rev-vdW-DF2//r2SCAN+rVV10 gives the reaction N(surface) + 3/2 F2(g) → 3 F(surface) + 1/2 N2(g) on formerly bare TiN(100) after exchanging 1.4 N per nm² for F at 3 F per N (surface area of 0.71 nm² per cell) (remark: not checked against measurements) a mean reaction energy (from zero up to this coverage) of -10.35 eV.
HSE06//r2SCAN+rVV10 gives the reaction O(surface) + Cl2(g) → 2 Cl(surface) + 1/2 O2(g) on initially clean a-InGaZnO₄ after O → 2 Cl exchange at 0.9 O sites per nm² (surface area of 1.16 nm² per cell) (remark: not checked against measurements; one patch of a glass that a learned potential made) a mean reaction energy (from zero up to this coverage) of -2.16 eV.
r2SCAN+rVV10 predicts that the reaction H2O(g) → O(surface) + H2(g) on Rh(100) slab, initially bare, with O surface coverage of 13.9 atoms per square nanometre (surface area of 1.15 nm² per cell) (remark: this method missed its lab check; a rebuilt layer, which a real surface needn't reach; its electronic state is in doubt) has a mean reaction energy (from zero up to this coverage) of 0.69 eV.
HSE06//r2SCAN+rVV10 predicts that the reaction HF(g) → HF(surface, split or whole) on initially bare monoclinic HfO2(-111), after adsorbing 0.8 HF per nm² (1.31 nm² cell) (remark: not checked against measurements; a rebuilt layer, which a real surface needn't reach) has a mean reaction energy (from zero up to this coverage) of -1.87 eV.
HSE06//r2SCAN+rVV10 predicts that the reaction OH(surface) + 1/2 F2(g) → F(surface) + 1/2 O2(g) + 1/2 H2(g) on hydroxylated wurtzite ZnO(0001), with 5.6 bridging OH per nm², after replacing 1.8 OH per nm² by F (1.08 nm² cell) (remark: not checked against measurements; the polar slab has an unscreened field) has a mean reaction energy (from zero up to this coverage) of -0.81 eV.
rev-vdW-DF2//r2SCAN+rVV10 gives the reaction 1/2 Cl2(g) → Cl(surface) on initially bare Al(100), after adsorbing 12.6 Cl per nm² (1.27 nm² cell) (remark: r2SCAN+rVV10 missed its lab check; a rebuilt layer, which a real surface needn't reach) a mean reaction energy (from zero up to this coverage) of -2.23 eV and a mean reaction energy (from 9.4 per nm² up to this coverage) of -2.23 eV.
HSE06//r2SCAN+rVV10 gives the reaction HCl(g) → HCl(surface, split or whole) on initially bare Si(100), with buckled dimers (p(2×2)), after adsorbing 5.1 HCl per nm² (1.18 nm² cell) (remark: r2SCAN+rVV10 missed its lab check on metals; a rebuilt layer, which a real surface needn't reach) a mean reaction energy (from zero up to this coverage) of -2.06 eV and a mean reaction energy (from 3.4 per nm² up to this coverage) of -0.56 eV.
r2SCAN+rVV10 predicts that the reaction H2O(g) → O(surface) + H2(g) on Cl-passivated Si₀.₅Ge₀.₅(100)-2×1 (1 Cl/dimer atom) at an added O coverage of 0.8 atoms nm⁻² (surface area of 1.23 nm² per cell) (remark: this method missed its lab check on metals; a rebuilt layer, which a real surface needn't reach; one random arrangement of the alloy) has a mean reaction energy (from zero up to this coverage) of -1.23 eV.